| Crystal | Case | Functional | Remark | Solute segregation energy to the energetically preferred site from a substitutional site in bulk IrAl (negative if bound) [eV] |
|---|---|---|---|---|
| Al-site Zr at the [1-10] symmetric tilt Σ3 (111) grain boundary in CsCl-type IrAl | one impurity atom per 0.62 nm² | DFT-PBEsol | not checked against measurements | -2.24 |